Simulation summary

| compound | space group | experimental value | theory | static k value |
|---|---|---|---|---|
| K2SrTa2O7 | #139 | - | r²SCAN | 43 |
| BaYAgSe2S | Cmcm | - | r2SCAN and r2SCAN+rVV10 | 15 |
| ordered Ba0.8Ca0.2S | #166 | - | r2SCAN and r2SCAN+rVV10 | 12 |
| BaSiTe3 | #2 | - | r2SCAN and r2SCAN+rVV10 | 24 |
| AgFe(SO4)2 | #12 | - | r2SCAN+U and HSE06 | 10 |
| AgInAl4Se8 | #5 | - | r2SCAN and r2SCAN+rVV10 | 9 |
| BiCoF6 | #2 | - | r2SCAN+U and HSE06 | 13 |
| Cd2Ta2O7 | #227 | - | r²SCAN | 119 |
| MnScO3 | P63cm | - | r2SCAN+U and HSE06 | 16 |
| SrCuAs | #194 | - | r²SCAN | 18 |
| CaCo3(P2O7)2 | #14 | - | r2SCAN+U and HSE06 | 8 |
| stannite-type Cu2ZnSiS4 | - | - | r²SCAN | 9 |
| YBiCu2O2S2 | P4mm | - | r²SCAN | 36 |
| CH10AlFN2O6P2 | #63 | - | r2SCAN and r2SCAN+rVV10 | 5 |
| La2MgIrO6 | R-3 | - | PBEsol+U | 24 |
| Ag2ZnF4 | #55 | - | r²SCAN | 10 |
| C8H11NO7 | #2 | - | r2SCAN and r2SCAN+rVV10 | 6 |
| GeTeSe | P1 | - | r2SCAN and r2SCAN+rVV10 | 13 |
| Na4SnSe4 | P-421c | - | r2SCAN and r2SCAN+rVV10 | 8 |
| PbVO3 | #99 | - | r2SCAN+U and HSE06 | 16 |
| Fe5O4F8 | #65 | - | r2SCAN+U and HSE06 | 12 |
| SrB12H12 | #159 | - | r²SCAN | 5 |
| VO2 | #130 | VO2 (monoclinic, P21/c): static permittivity 30 (low-temperature insulating phase, approximate) | r2SCAN+U and PBEsol+U | 15 |
| Gd2Zr2O7 | #227 | static permittivity 33 (pyrochlore) | r2SCAN and HSE06 | 39 |